crystal  theory  remark  result
P63/mmc WSe2(0001) on Fm-3m CaF2(111)  r2SCAN+rVV10  -  work of separation W_sep 0.251 J/m2; d_min (film–substrate) 3.18 Å; interface dipole Δ -0.00441 eV
CsF(100)/TiO2(100) [P4_2/mnm] interface  r2SCAN+rVV10  -  work of separation W_sep 0.204 J/m2; d_min (film–substrate) 3.35 Å; interface dipole Δ -0.476 eV
TiW(100) [bcc (100)]/TiN(100) interface  r2SCAN+rVV10  -  work of separation W_sep 2.47 J/m2; d_min (film–substrate) 2.05 Å; work function difference (TiW minus TiN) 1.02 eV
Fm-3m LiBr(100) on Pa-3 ZnSe2(100)  r2SCAN+rVV10  -  work of separation W_sep 0.208 J/m2; d_min (film–substrate) 3.00 Å; interface dipole Δ 0.0839 eV
Pnma LaYO3(001) on F-43m HoNiSb(110)  r2SCAN+rVV10  -  work of separation W_sep 2.05 J/m2; d_min (film–substrate) 1.95 Å; interface dipole Δ -2.21 eV
AlPO4(0001)/MgMoN2(0001) interface  r2SCAN+rVV10  -  work of separation W_sep 3.47 J/m2; d_min (film–substrate) 1.87 Å; interface dipole Δ 2.00 eV
rhombohedral InSe(0001)/LaVO4(010) interface  r2SCAN+rVV10  -  work of separation W_sep 0.277 J/m2; d_min (film–substrate) 2.92 Å; interface dipole Δ -0.0839 eV
CaSO4(100)/hexagonal MoTe2(0001) interface  r2SCAN+rVV10  -  work of separation W_sep 0.296 J/m2; d_min (film–substrate) 3.36 Å; interface dipole Δ -0.0476 eV
Fm-3m Ar(110) on Pca21 ZrO2(100), fit 4  r2SCAN+rVV10  -  work of separation W_sep 0.175 J/m2; d_min (film–substrate) 3.38 Å; interface dipole Δ -0.327 eV
IrP3(110)/InGaSb2(100) [zincblende (110)] interface  r2SCAN+rVV10  -  work of separation W_sep 1.32 J/m2; d_min (film–substrate) 2.54 Å
TmAu(110)/Ge(110) interface  r2SCAN+rVV10  this method failed a lab check: work of separation  work of separation W_sep 2.26 J/m2
InS(010)/KPrTe2(0001) interface  r2SCAN+rVV10  -  work of separation W_sep 0.292 J/m2; d_min (film–substrate) 3.25 Å; interface dipole Δ 2.48 eV
LiI(100)/Ag3AsS3(11-20) interface  r2SCAN+rVV10  -  work of separation W_sep 0.347 J/m2; d_min (film–substrate) 2.48 Å; interface dipole Δ -0.283 eV
Pnma LaScO3(001) on P-4m2 InGaAs2(112) [zincblende (110)]  r2SCAN+rVV10  -  work of separation W_sep 1.32 J/m2; d_min (film–substrate) 1.91 Å; interface dipole Δ -1.71 eV
SrSn(010)/MoP(10-11) interface  r2SCAN+rVV10  -  work of separation W_sep 1.56 J/m2; d_min (film–substrate) 2.84 Å; work function difference (SrSn minus MoP) -2.28 eV
Pr(0001)/Zr2InN(0001) interface  r2SCAN+rVV10  -  work of separation W_sep 2.77 J/m2; d_min (film–substrate) 3.12 Å; work function difference (Pr minus Zr2InN) -1.19 eV